DFT results

Task: estimate the DD-PBE0 result for the F_O defect in a-In-Ga-O (In/Ga = 1/1) (on a fourfold-coordinated O site with Ga (1.98, 2.04 Å) and In (2.16, 2.54 Å) neighbors in the defect-free host) (remark: a learned potential made the glass; not checked against measurements; one site in one model).
Answer: Fermi level, counted upwards from the conduction band minimum, at which the ion takes two electrons and parts into a neutral O vacancy and a distant ion (charge +1) 0.52 eV

Q: What does r²SCAN give for fluorine substituting for oxygen in amorphous InGaZnO₄ with a low density of 4.75 g/cm³ (original O-site coordination: 1 Ga + 2 In at 1.82, 2.07 and 2.17 Å, respectively) (remark: a learned potential made the glass; not checked against measurements; one site in one model)?
A: The Fermi level, counted upwards from the conduction band minimum, at which the ion takes two electrons and parts into a neutral O vacancy and a distant ion (charge +1) is 0.37 eV.